Computed values

Within r²SCAN+rVV10, the reaction N-H* + MoCp2H2 → N-MoH(C5H5)2* + H2 (MoCp2H2 = bis(cyclopentadienyl)dihydridomolybdenum) at a full inhibitor layer of acetylacetone (enol) (bound by Hacac + NH2* → C5H7O2* + NH3; 3.4 per nm²), less one molecule per cell, on a-Si₃N₄ with an areal density of 4.3 per nm² for NH₂ and 4.3 per nm² for NH (surface cell area 1.16 nm²) (remark: a spectator ligand has slipped on or left its metal; an unconfirmed saddle; one patch of a glass that a learned potential made; the slab has a lower form) is found to have a transition-state H–H separation at the reaction centre of 0.83 Å, a transition-state Mo–N distance (reacting atoms) of 2.24 Å, a transition-state N–H distance (reacting atoms) of 1.70 Å and a transition-state Mo–H distance (reacting atoms) of 1.97 Å.